Calculated properties

a-InGaZnO$_4$ (cooling rate 3 K/ps), O atom (bonded to 1 In, 1 Ga and 2 Zn; 3.60 Å from the defect) at an O vacancy (charge +2; the missing O was bonded to 1 In and 2 Ga; nearest metals Ga at 2.2 Å, In at 2.5 Å, Ga at 2.7 Å, Ga at 3.2 Å and In at 3.7 Å) by r²SCAN (remark: not checked against measurements; a learned potential made the glass; includes a lasting rearrangement of the glass; without the cell's charged background, about 0.2 eV higher per unit of positive charge; with the core hole its sign may differ) => initial-state O 1s binding energy relative to the average for oxygen in the defect-free film 0.12 eV, initial-state chemical shift of the O 1s XPS binding energy from the same atom's defect-free value -0.08 eV